DFT results

rubidium lithium vanadium oxide (Rb2LiVO4) in Cmc2_1, electrons; HSE06 with spin–orbit coupling (remark: The electrons are so heavy that they may hop rather than move in bands, which the calculation assumes); 600 K Seebeck coefficient when doped to 1e+18 carriers per cubic centimeter -804 uV/K; 600 K Seebeck coefficient when doped to 1e+19 carriers per cubic centimeter -606 uV/K; 600 K Seebeck coefficient when doped to 1e+20 carriers per cubic centimeter -408 uV/K; 600 K Seebeck coefficient when doped to 1e+21 carriers per cubic centimeter -210 uV/K
half-Heusler BiPdSc, electrons; HSE06 with spin–orbit coupling; 600 K Seebeck coefficient when doped to 1e+18 carriers per cubic centimeter 9 uV/K; 600 K Seebeck coefficient when doped to 1e+19 carriers per cubic centimeter -136 uV/K; 600 K Seebeck coefficient when doped to 1e+20 carriers per cubic centimeter -280 uV/K; 600 K Seebeck coefficient when doped to 1e+21 carriers per cubic centimeter -111 uV/K
K3AuGe4 in Pmmn, electrons; HSE06 with spin–orbit coupling; 600 K Seebeck coefficient when doped to 1e+18 carriers per cubic centimeter -601 uV/K; 600 K Seebeck coefficient when doped to 1e+19 carriers per cubic centimeter -404 uV/K; 600 K Seebeck coefficient when doped to 1e+20 carriers per cubic centimeter -218 uV/K; 600 K Seebeck coefficient when doped to 1e+21 carriers per cubic centimeter -69 uV/K
Ba2CaP2 in P21/c, electrons; HSE06 with spin–orbit coupling; 600 K Seebeck coefficient when doped to 1e+18 carriers per cubic centimeter -634 uV/K; 600 K Seebeck coefficient when doped to 1e+19 carriers per cubic centimeter -436 uV/K; 600 K Seebeck coefficient when doped to 1e+20 carriers per cubic centimeter -240 uV/K; 600 K Seebeck coefficient when doped to 1e+21 carriers per cubic centimeter -73 uV/K
magnesium zinc nitride (Mg2ZnN2) in C2/m, electrons; HSE06 with spin–orbit coupling; 600 K Seebeck coefficient when doped to 1e+18 carriers per cubic centimeter -400 uV/K; 600 K Seebeck coefficient when doped to 1e+19 carriers per cubic centimeter -210 uV/K; 600 K Seebeck coefficient when doped to 1e+20 carriers per cubic centimeter -71 uV/K
calcium lanthanum bismuth telluride (CaLaBiTe) in R3m, holes; r²SCAN with spin–orbit coupling (remark: The undoped crystal's own electrons and holes change the coefficient by 10 μV/K or more up to 10¹⁹ per cm³ at 300 K, up to 10¹⁹ at 600 K and up to 10²⁰ at 900 K, and the second set's often at heavier doping and lower temperature too. Those values, of which some even have their sign reversed, hang on the gap, and on giving electrons and holes the same relaxation time. r2SCAN usually makes a gap too narrow. HSE06 gives these bands a gap of 0.14 eV); 600 K Seebeck coefficient when doped to 1e+18 carriers per cubic centimeter -95 uV/K; 600 K Seebeck coefficient when doped to 1e+19 carriers per cubic centimeter 6 uV/K; 600 K Seebeck coefficient when doped to 1e+20 carriers per cubic centimeter 142 uV/K; 600 K Seebeck coefficient when doped to 1e+21 carriers per cubic centimeter 54 uV/K
AlO3Si in P-31m, holes; HSE06 with spin–orbit coupling; 600 K Seebeck coefficient when doped to 1e+18 carriers per cubic centimeter 613 uV/K; 600 K Seebeck coefficient when doped to 1e+19 carriers per cubic centimeter 416 uV/K; 600 K Seebeck coefficient when doped to 1e+20 carriers per cubic centimeter 228 uV/K; 600 K Seebeck coefficient when doped to 1e+21 carriers per cubic centimeter 102 uV/K
barium zinc fluoride (Ba2ZnF6) in Cmce, holes; HSE06 with spin–orbit coupling (remark: The holes are so heavy that they may hop rather than move in bands, which the calculation assumes); 600 K Seebeck coefficient when doped to 1e+18 carriers per cubic centimeter 826 uV/K; 600 K Seebeck coefficient when doped to 1e+19 carriers per cubic centimeter 627 uV/K; 600 K Seebeck coefficient when doped to 1e+20 carriers per cubic centimeter 428 uV/K; 600 K Seebeck coefficient when doped to 1e+21 carriers per cubic centimeter 228 uV/K
strontium silver fluoride (SrAg2F8) in I422, electrons; HSE06 with spin–orbit coupling; 600 K Seebeck coefficient when doped to 1e+18 carriers per cubic centimeter -791 uV/K; 600 K Seebeck coefficient when doped to 1e+19 carriers per cubic centimeter -593 uV/K; 600 K Seebeck coefficient when doped to 1e+20 carriers per cubic centimeter -395 uV/K; 600 K Seebeck coefficient when doped to 1e+21 carriers per cubic centimeter -198 uV/K
zirconium sulfide (ZrS3) in Cmcm, electrons; r²SCAN with spin–orbit coupling; 600 K Seebeck coefficient when doped to 1e+18 carriers per cubic centimeter -596 uV/K; 600 K Seebeck coefficient when doped to 1e+19 carriers per cubic centimeter -398 uV/K; 600 K Seebeck coefficient when doped to 1e+20 carriers per cubic centimeter -207 uV/K; 600 K Seebeck coefficient when doped to 1e+21 carriers per cubic centimeter -76 uV/K
strontium tin sulfide (SrSnS2) in Cm, electrons; r²SCAN with spin–orbit coupling (remark: The undoped crystal's own electrons and holes change the coefficient by 10 μV/K or more up to 10¹⁸ per cm³ at 900 K, and the second set's often at heavier doping and lower temperature too. Those values hang on the gap, and on giving electrons and holes the same relaxation time. r2SCAN usually makes a gap too narrow. HSE06 gives these bands a gap of 0.82 eV); 600 K Seebeck coefficient when doped to 1e+18 carriers per cubic centimeter -477 uV/K; 600 K Seebeck coefficient when doped to 1e+19 carriers per cubic centimeter -284 uV/K; 600 K Seebeck coefficient when doped to 1e+20 carriers per cubic centimeter -117 uV/K
Rb2P3 in Fmmm, holes; HSE06 with spin–orbit coupling; 600 K Seebeck coefficient when doped to 1e+18 carriers per cubic centimeter 565 uV/K; 600 K Seebeck coefficient when doped to 1e+19 carriers per cubic centimeter 368 uV/K; 600 K Seebeck coefficient when doped to 1e+20 carriers per cubic centimeter 184 uV/K; 600 K Seebeck coefficient when doped to 1e+21 carriers per cubic centimeter 59 uV/K